DFT results

Lu2V2O7 (P1, No. 1) by r2SCAN+U -> mean Bader effective charge QB of Lu 2.24 e, mean Bader effective charge QB of V 2.14 e, mean Bader effective charge QB of O -1.25 e
KLiS (P4/nmm) by r2SCAN -> mean Bader effective charge QB of K 0.78 e, mean Bader effective charge QB of Li 0.88 e, mean Bader effective charge QB of S -1.66 e
Y3Pt5 (Cmcm) by r2SCAN -> mean Bader effective charge QB of Y 1.81 e, mean Bader effective charge QB of Pt -1.09 e
LaCoGe (Pnma, No. 62) by r2SCAN -> mean Bader effective charge QB of La 1.26 e, mean Bader effective charge QB of Co -0.35 e, mean Bader effective charge QB of Ge -0.90 e
Hf3PdAl3Ge2 (P-62m, No. 189) by r2SCAN -> mean Bader effective charge QB of Hf 1.39 e, mean Bader effective charge QB of Pd -3.37 e, mean Bader effective charge QB of Al 1.32 e, mean Bader effective charge QB of Ge -2.38 e
Rb4Fe2S5 (P-1, No. 2) by r2SCAN+rVV10 -> mean Bader effective charge QB of Rb 0.81 e, mean Bader effective charge QB of Fe 1.14 e, mean Bader effective charge QB of S -1.10 e
Ti4Rh5Zn (P4/mmm, No. 123) by r2SCAN -> mean Bader effective charge QB of Ti 1.48 e, mean Bader effective charge QB of Rh -1.25 e, mean Bader effective charge QB of Zn 0.32 e
YScPt (P-62m, No. 189) by r2SCAN -> mean Bader effective charge QB of Y 1.61 e, mean Bader effective charge QB of Sc 1.43 e, mean Bader effective charge QB of Pt -3.04 e